DFT results

- InAu12Pd3 in P4/mmm, no. 123, neutral In-on-Pd antisite defect (site 1 of 2), 32-atom supercell, referenced to the pure elements: HSE (remark: doubtful: it includes the strain energy of another functional's geometry) defect formation energy -0.1 eV
- Rh6BaGe4 in P-6m2, no. 187, neutral interstitial N, 33-atom supercell, referenced to the pure elements: r²SCAN defect formation energy 2.1 eV
- MoWS2Te2 in P-3m1, no. 164, neutral S-on-W antisite defect, 48-atom supercell, referenced to the pure elements: rVV10 defect formation energy 4.9 eV
- IrNiGe2Si2 in R-3m, neutral Ni vacancy, 24-atom cell, from the pure elements: GGA-PBEsol defect formation energy 2.0 eV
- BaMg2Sb2 in I4/mmm, neutral Sb vacancy, 45-atom cell, from the pure elements: PET-OMat-S (machine-learned potential) defect formation energy 2.2 eV
- Mg2PbF6 in P-31m, neutral Mg interstitial, 27-atom cell, from the pure elements: WC (remark: doubtful: it includes the strain energy of another functional's geometry) defect formation energy 1.0 eV
- Mo2Ti2S5Se3 in P3m1, no. 156, neutral Se vacancy (site 1 of 3), 36-atom supercell, referenced to the pure elements: r²SCAN+D3(BJ) defect formation energy 3.2 eV
- GaFe6Mn in P-6m2, no. 187, neutral Ga-on-Fe antisite defect (site 2 of 2), 24-atom supercell, referenced to the pure elements: GGA-PBEsol (remark: doubtful) defect formation energy 0.0 eV
- SnCdAg2Se4 in Pm, no. 6, neutral Sn-on-Cd antisite defect, 32-atom supercell, referenced to the pure elements: HSE (remark: doubtful: it includes the strain energy of another functional's geometry) defect formation energy 0.2 eV
- ThRaN2 in P63/mmc, no. 194, neutral Th vacancy, 32-atom supercell, referenced to the pure elements: mBEEF (remark: doubtful: it includes the strain energy of another functional's geometry) defect formation energy 9.3 eV
- GaBiO3 in P21/c, no. 14, neutral Ga vacancy, 40-atom supercell, referenced to the pure elements: DFT-LDA (remark: doubtful: it includes the strain energy of another functional's geometry) defect formation energy 7.8 eV
- CuCeGe in P63/mmc, no. 194, neutral Ce vacancy, 24-atom supercell, referenced to the pure elements: GGA-PBEsol defect formation energy 3.4 eV
- Zn4Cd2MgTe7 in R3m, no. 160, neutral interstitial O, 42-atom supercell, referenced to the pure elements: SevenNet-l3i5 (machine-learned potential) defect formation energy -0.4 eV
- ZnCdMg2Te4 in R3m, no. 160, neutral Te vacancy (next to 1 Cd and 3 Zn), 32-atom supercell, referenced to the pure elements: r²SCAN+SOC (remark: doubtful: it includes the strain energy of another functional's geometry) defect formation energy 3.0 eV
- Ca4Sr4Ba in I4/mmm, no. 139, neutral Ba-on-Ca antisite defect, 27-atom supercell, referenced to the pure elements: PET-OMat-S (machine-learned potential) defect formation energy 0.1 eV
- HfPd5In4 in P4/mmm, neutral Pd vacancy (site 2 of 3), 40-atom cell, from the pure elements: GGA-PBEsol defect formation energy 1.7 eV